Zr4C2TeSe (P-6m2, No. 187) was studied in SevenNet-l3i5 (machine-learned potential), where its stiffness matrix element C44 equals 63.73 GPa, its ν (Hill average) equals 0.325, its aggregate compressional wave velocity VP equals 5.761 km s⁻¹, its transverse wave speed cT in a polycrystalline solid equals 2.932 km s⁻¹ and its θD from the mean sound velocity equals 376.4 K. Fe7Al2 (P-3m1, No. 164) was studied in MEAM (force field), where its stiffness matrix element C44 equals 69.01 GPa, its ν (Hill average) equals 0.277, its aggregate compressional wave velocity VP equals 6.108 km s⁻¹, its transverse wave speed cT in a polycrystalline solid equals 3.395 km s⁻¹ and its θD from the mean sound velocity equals 492.0 K. Within PET-OMat-S (machine-learned potential), Ta8Pb (I4/mmm, No. 139) is found to have a stiffness matrix element C44 of 81.49 GPa, a ν (Hill average) of 0.357, an aggregate compressional wave velocity VP of 3.786 km s⁻¹, a transverse wave speed cT in a polycrystalline solid of 1.783 km s⁻¹ and a θD from the mean sound velocity of 223.8 K. Ti2MnFeCu2Al2 (P-4m2, No. 115) was studied in MACE-MPA-0 (machine-learned potential), where its stiffness matrix element C44 equals 87.22 GPa, its ν (Hill average) equals 0.290, its aggregate compressional wave velocity VP equals 5.803 km s⁻¹, its transverse wave speed cT in a polycrystalline solid equals 3.156 km s⁻¹ and its θD from the mean sound velocity equals 443.5 K. MoPt2Al4 (R-3m) was studied in MACE-MPA-0 (machine-learned potential), where its stiffness matrix element C44 equals 84.16 GPa, its maximum zone-centre vibrational frequency of the computational cell equals 338.1 cm^-1, its ν (Hill average) equals 0.297, its aggregate compressional wave velocity VP equals 5.667 km s⁻¹, its transverse wave speed cT in a polycrystalline solid equals 3.042 km s⁻¹ and its θD from the mean sound velocity equals 405.1 K. RbFeF6 (R-3, No. 148) (on the lattice of KFeF6) was studied in PET-OMat-S (machine-learned potential), where its stiffness matrix element C44 equals 5.35 GPa, its ν (Hill average) equals 0.325, its aggregate compressional wave velocity VP equals 3.307 km s⁻¹, its transverse wave speed cT in a polycrystalline solid equals 1.685 km s⁻¹ and its θD from the mean sound velocity equals 226.8 K. Within PET-MAD-S 1.6 (machine-learned potential), Zr2WC2 (P4/mbm) is found to have a stiffness matrix element C44 of 97.49 GPa, a ν (Hill average) of 0.249, an aggregate compressional wave velocity VP of 6.108 km s⁻¹, a transverse wave speed cT in a polycrystalline solid of 3.533 km s⁻¹ and a θD from the mean sound velocity of 495.9 K. Within CHGNet 0.3.0 (machine-learned potential), TlNiInF6 (P312, No. 149) (on the lattice of TlNiGaF6) is found to have a stiffness matrix element C44 of 6.04 GPa, a ν (Hill average) of 0.407, an aggregate compressional wave velocity VP of 2.812 km s⁻¹, a transverse wave speed cT in a polycrystalline solid of 1.115 km s⁻¹ and a θD from the mean sound velocity of 147.3 K. Within r2SCAN meta-GGA, TaIr3Ga2 (P4/mmm, No. 123) (at 5 GPa) is found to have a stiffness matrix element C44 of 139.2 GPa, a ν (Hill average) of 0.308, an aggregate compressional wave velocity VP of 5.139 km s⁻¹, a transverse wave speed cT in a polycrystalline solid of 2.706 km s⁻¹ and a θD from the mean sound velocity of 372.1 K. Within DFT (PBEsol), TaHfW2 (Fm-3m, No. 225) (on the lattice of TaNbW2) is found to have a stiffness matrix element C44 of 88.30 GPa, a ν (Hill average) of 0.354, an aggregate compressional wave velocity VP of 4.524 km s⁻¹, a transverse wave speed cT in a polycrystalline solid of 2.152 km s⁻¹ and a θD from the mean sound velocity of 283.3 K. Sc4Ag2LiAl (R-3m, No. 166) was studied in HSE06 hybrid DFT (remark: doubtful: differences from other cells or methods may come from unequal k-meshes, smearings or other settings), where its stiffness matrix element C44 equals 33.99 GPa. Within N12, Sr2AgBi (P4/mmm, No. 123) (started as P4/mmm (form 1)) is found to have a stiffness matrix element C44 of 21.22 GPa. Within optB88-vdW, AuGeSb (F-43m, No. 216) is found to have a stiffness matrix element C44 of 7.43 GPa, a ν (Hill average) of 0.424, an aggregate compressional wave velocity VP of 3.094 km s⁻¹, a transverse wave speed cT in a polycrystalline solid of 1.125 km s⁻¹ and a θD from the mean sound velocity of 130.3 K. RbUF6 (R-3, No. 148) was studied in HSE06 hybrid DFT, where its stiffness matrix element C44 equals 3.73 GPa, its maximum site-projected spin moment equals 0.855 μB, its ν (Hill average) equals 0.242, its aggregate compressional wave velocity VP equals 1.869 km s⁻¹, its transverse wave speed cT in a polycrystalline solid equals 1.091 km s⁻¹ and its θD from the mean sound velocity equals 134.7 K. Within PET-OMat-S (machine-learned potential), Mg4Pd3Cd (R-3m) is found to have a stiffness matrix element C44 of 22.36 GPa, a ν (Hill average) of 0.359, an aggregate compressional wave velocity VP of 4.181 km s⁻¹, a transverse wave speed cT in a polycrystalline solid of 1.962 km s⁻¹ and a θD from the mean sound velocity of 254.3 K. Ti4InO3 (P63/mmc) was studied in MACE-MPA-0 (machine-learned potential), where its stiffness matrix element C44 equals 72.12 GPa, its ν (Hill average) equals 0.330, its aggregate compressional wave velocity VP equals 6.109 km s⁻¹, its transverse wave speed cT in a polycrystalline solid equals 3.076 km s⁻¹ and its θD from the mean sound velocity equals 447.9 K. MgCd2HgSe4 (P3m1) was studied in PET-OMat-S (machine-learned potential), where its stiffness matrix element C44 equals 13.79 GPa, its ν (Hill average) equals 0.346, its aggregate compressional wave velocity VP equals 3.465 km s⁻¹, its transverse wave speed cT in a polycrystalline solid equals 1.683 km s⁻¹ and its θD from the mean sound velocity equals 182.4 K. Fe7Ni2 (P-3m1, No. 164) was studied in SevenNet-l3i5 (machine-learned potential), where its stiffness matrix element C44 equals 45.42 GPa, its ν (Hill average) equals 0.262, its aggregate compressional wave velocity VP equals 4.476 km s⁻¹, its transverse wave speed cT in a polycrystalline solid equals 2.543 km s⁻¹ and its θD from the mean sound velocity equals 372.4 K. ordered Cs0.75Rb0.25Cl (Im-3m, No. 229) was studied in DFT (PBEsol), where its stiffness matrix element C44 equals 8.96 GPa, its ν (Hill average) equals 0.256, its aggregate compressional wave velocity VP equals 2.913 km s⁻¹, its transverse wave speed cT in a polycrystalline solid equals 1.668 km s⁻¹ and its θD from the mean sound velocity equals 172.3 K. Within MACE-MPA-0 (machine-learned potential), CaZnPH (P63mc) is found to have a stiffness matrix element C44 of 46.18 GPa, a ν (Hill average) of 0.212, an aggregate compressional wave velocity VP of 6.088 km s⁻¹, a transverse wave speed cT in a polycrystalline solid of 3.680 km s⁻¹ and a θD from the mean sound velocity of 473.2 K. WZn7 (I4/mmm, No. 139) was studied in PET-OMat-S (machine-learned potential), where its stiffness matrix element C44 equals 67.26 GPa, its ν (Hill average) equals 0.284, its aggregate compressional wave velocity VP equals 4.572 km s⁻¹, its transverse wave speed cT in a polycrystalline solid equals 2.509 km s⁻¹ and its θD from the mean sound velocity equals 340.2 K. Cu2GaTiS4 (I-4) was studied in MACE-MPA-0 (machine-learned potential), where its stiffness matrix element C44 equals 29.16 GPa, its ν (Hill average) equals 0.358, its aggregate compressional wave velocity VP equals 5.050 km s⁻¹, its transverse wave speed cT in a polycrystalline solid equals 2.373 km s⁻¹ and its θD from the mean sound velocity equals 296.3 K. Within EAM (force field), Ti4CoAg (P4/mmm, No. 123) (remark: doubtful: it relaxed to a cell whose proportions differ from the given one's by over 8%) is found to have a stiffness matrix element C44 of 62.08 GPa, a ν (Hill average) of 0.352, an aggregate compressional wave velocity VP of 5.090 km s⁻¹, a transverse wave speed cT in a polycrystalline solid of 2.431 km s⁻¹ and a θD from the mean sound velocity of 318.8 K. In4SnSb2Se (I-42m, No. 121) was studied in DFT (PBEsol), where its stiffness matrix element C44 equals 24.62 GPa, its ν (Hill average) equals 0.297, its aggregate compressional wave velocity VP equals 3.421 km s⁻¹, its transverse wave speed cT in a polycrystalline solid equals 1.837 km s⁻¹ and its θD from the mean sound velocity equals 189.2 K.